First-principles data

CdZn7Se8 (space group P3m1) by GGA-PBEsol → mean electron effective mass 0.09 m_e